Simulation summary

Cs$_3$BiU$_2$S$_9$ in P$\bar{3}$m1
functional: r2SCAN+rVV10
electron effective mass m*: 41.00 mₑ

Sc$_3$AuZn$_2$ in P$\bar{3}$m1
functional: DFT-r2SCAN
resistivity–mean free path product along the worst axis: 16.2 ×10⁻¹⁶ Ω m²

PbAs2I8 in P-1
functional: r2SCAN+rVV10
number of electrons in occupied 5p states per I atom: 5.1
occupied I 5p band centre relative to the VBM: -1.76 eV

Sr$_2$MgAl$_3$Ge$_4$ in P$\bar{4}$m2
functional: DFT-r2SCAN
nearest-neighbour Al–Ge distance: 2.55 Å
nearest-neighbour Mg–Ge distance: 2.71 Å
nearest-neighbour Sr–Ge distance: 3.34 Å

Y3CuSi3 in C2/m
functional: DFT-r2SCAN
number of electrons in occupied 4d states per Y atom: 2.2
Y 4d-band center vs. E$_F$ (occupied states): -2.36 eV
number of electrons in occupied 3d states per Cu atom: 9.7
Cu 3d-band center vs. E$_F$ (occupied states): -3.74 eV
number of electrons in occupied 3p states per Si atom: 3.1
Si 3p-band center vs. E$_F$ (occupied states): -3.02 eV

RbBaAsI$_6$ in P312
functional: r2SCAN+rVV10
ΔE$_f$: -1.1 eV per atom

Na$_3$Cd$_2$SbS$_6$ in C2/m
functional: DFT-r2SCAN
hole effective mass along the b axis: 1.0 mₑ
effective mass of holes at 5° to the a-axis: 1.4 mₑ
m* of holes at 5° from the normal to (001): 4.5 mₑ

SmPuN$_2$Br in P2$_1$/m
functional: DFT-r2SCAN
net magnetisation without the 4f contribution: 0.00 μB per formula unit

Pd$_4$S in P$\bar{4}$2$_1$c
functional: DFT-r2SCAN
incompressibility: 157 GPa

Dy7Ir2Te2 in Imm2
functional: DFT-r2SCAN
Dy 5d projected DOS at the Fermi level (states/eV per Dy atom): 0.70
Ir 5d projected DOS at the Fermi level (states/eV per Ir atom): 0.22
Te 5s projected DOS at the Fermi level (states/eV per Te atom): 0.008
Te 5p projected DOS at the Fermi level (states/eV per Te atom): 0.049

Sm$_2$MgIrO$_6$ in P2$_1$/c
functional: DFT-r2SCAN
AFM transition temperature T$_N$ with 4f local moments omitted: 18 K
mean-field transition temperature T$_{MF}$ without 4f moments: 24 K
Curie–Weiss temperature excluding 4f moments: 8.2 K
bandwidth of spin-wave excitations: 21 meV
maximum magnon velocity: 5.0 km s⁻¹
minimum spin-wave velocity: 2.1 km s⁻¹

SrMo(BO$_3$)$_2$ in R$\bar{3}$
functional: r2SCAN+U
magnitude of e²qQ/h at the Mo site: 9.12 MHz
highest zero-field quadrupole resonance frequency of the Mo nuclei: 2.74 MHz
electric field gradient V$_{zz}$ at B: 2.78 ×10²¹ V/m²
B-site field-gradient asymmetry parameter: 0.00
magnitude of e²qQ/h at the B site: 2.73 MHz
highest zero-field quadrupole resonance frequency of the B nuclei: 1.36 MHz